Computed values

With ωB97M-V without VV10//ωB97X-D3(BJ), we obtain for gaseous ZnCl(acac) (name: (acetylacetonato)chlorozinc) (remark: not checked against measurements) an electronic contribution to the mean static polarizability of 16.0 Å3.
Calculations on gaseous LaOF (name: fluorooxolanthanum) with ωB97M-V without VV10//ωB97X-D3(BJ) (remark: not checked against measurements) yield an electronic contribution to the mean static polarizability of 5.93 Å3.
With ωB97M-V without VV10//ωB97X-D3(BJ), we obtain for gaseous SnH3(NCO) (name: trihydrido(isocyanato)tin) (remark: not checked against measurements) an electronic contribution to the mean static polarizability of 8.91 Å3.
Calculations on gaseous GeF(NH2)3 (name: triaminofluorogermane) with ωB97M-V without VV10//ωB97X-D3(BJ) (remark: not checked against measurements) yield an electronic contribution to the mean static polarizability of 8.26 Å3.
Calculations on gaseous In(OEt) (name: ethoxoindium) with ωB97M-V without VV10//ωB97X-D3(BJ) (remark: not checked against measurements) yield an electronic contribution to the mean static polarizability of 11.0 Å3.
Calculations on gaseous HCNH (name: iminomethyl radical) with ωB97M-V without VV10//ωB97X-D3(BJ) (remark: not checked against measurements) yield an electronic contribution to the mean static polarizability of 3.41 Å3.
With ωB97M-V without VV10//ωB97X-D3(BJ), we obtain for gaseous Ga(NH2) (name: amidogallium) (remark: not checked against measurements) an electronic contribution to the mean static polarizability of 7.00 Å3.
With ωB97M-V without VV10//ωB97X-D3(BJ), we obtain for gaseous Cu(OMe)2 (name: dimethoxocopper) (remark: not checked against measurements) an electronic contribution to the mean static polarizability of 12.9 Å3.
With ωB97M-V without VV10//ωB97X-D3(BJ), we obtain for gaseous BH2(NMe2) (name: (dimethylamino)borane) (remark: not checked against measurements) an electronic contribution to the mean static polarizability of 7.65 Å3.
With ωB97M-V without VV10//ωB97X-D3(BJ), we obtain for gaseous Ni(CO)(N2) (name: carbonyl(dinitrogen)nickel) (remark: not checked against measurements) an electronic contribution to the mean static polarizability of 9.82 Å3.
Calculations on gaseous GaBr3(py) (name: tribromo(pyridine)gallium) with ωB97M-V without VV10//ωB97X-D3(BJ) (remark: not checked against measurements) yield an electronic contribution to the mean static polarizability of 23.3 Å3.
Calculations on gaseous SiH2I (name: iodosilyl radical) with ωB97M-V without VV10//ωB97X-D3(BJ) (remark: not checked against measurements) yield an electronic contribution to the mean static polarizability of 10.0 Å3.
Calculations on gaseous SiH3(OPh) (name: (phenoxy)silane) with ωB97M-V without VV10//ωB97X-D3(BJ) (remark: not checked against measurements) yield an electronic contribution to the mean static polarizability of 15.0 Å3.
Calculations on gaseous Nb(NMe2)5 (name: pentakis(dimethylamido)niobium) with ωB97M-V without VV10//ωB97X-D3(BJ) (remark: not checked against measurements) yield an electronic contribution to the mean static polarizability of 34.3 Å3.
With ωB97M-V without VV10//ωB97X-D3(BJ), we obtain for gaseous Co(acac)2 (name: bis(acetylacetonato)cobalt) (remark: not checked against measurements) an electronic contribution to the mean static polarizability of 24.9 Å3.
Calculations on gaseous WI2 (name: tungsten diiodide) with ωB97M-V without VV10//ωB97X-D3(BJ) (remark: not checked against measurements) yield an electronic contribution to the mean static polarizability of 17.7 Å3.